wurtzite AlN in P63mc, Ga on Al's site next to a vacancy of N, in its lowest form at each charge by DD-r2SCAN (remark: not checked against measurements) -> lowest principal value of the elastic dipole (positive if it expands the crystal) (charge 0) -2.0 eV, middle principal value of the elastic dipole (positive if it expands the crystal) (charge 0) -0.5 eV, highest principal value of the elastic dipole (positive if it expands the crystal) (charge 0) 6.0 eV